Simulation summary

Within PBEsol, ordered Sc0.25Al0.75N (space group C2/m, monoclinic) (at the lattice parameters of GaAl3N4) is found to have an orientationally averaged effective hole mass (harmonic average) of 0.466 m_0.

O3-NaScO2 (+4.5% biaxial (0001) strain at constant perpendicular cell length) was studied in PBEsol, where its static k value equals 25.6.

Mg4Ta2Se9 (space group P-3c1, trigonal) was studied in LDA (remark: doubtful: it includes the strain energy of another functional's geometry), where its E_form equals -0.90 eV/atom.

TiTaN2 (space group P-3m1) was studied in PBEsol, where its cell volume per atom equals 10.2 Å3/atom.